Simulation summary

When the (20-21) surface plane of Sc3ZnN2 in P63/mmc, No. 194 is calculated with r2SCAN (remark: perhaps lowered by a distortion), the surface energy σ is 1.33 J/m^2.

When Cu2SnTe3(010) [Imm2] on an InGaZnO4(11-20) [R3m] substrate is calculated with r²SCAN+rVV10, the minimum interfacial distance is 1.97 Å and the dipole potential step across the interface is -0.133 eV.

We ran r²SCAN+rVV10 on Al(110) [Fm-3m] on a RbIO3(11-20) [R3m] substrate (remark: this method failed a lab check: work of separation) and found that its work of separation is 2.37 J/m^2.

We ran r²SCAN with HSE06 band edges on In on Si(001) and found that its n-type Schottky barrier height is 0.641 eV and its p-type Schottky barrier height is 0.478 eV. Experimentally, In on Si has a Schottky barrier for electrons of 0.66 eV (n-type Si, electrochemically deposited polycrystalline metal, I-V).